First-principles data

Q: What does HSE06 give for a Si dangling bond (backed by two Si and one Ge, a centre of the Pb family) near the interface of SiO2 on Si0.5Ge0.5(001) pseudomorphic to Si (0.9 Å into the Si0.5Ge0.5 from interface 1, total charge 0, reaction: Si• + HCl → Si-Cl + H) (remark: one path at one site in one model; the released atom ends up bonded, not free; the products have a lower arrangement; not checked against measurements)?
A: The final-state energy on the reaction path, measured from the unreacted neutral dangling bond and isolated HCl is 0.30 eV.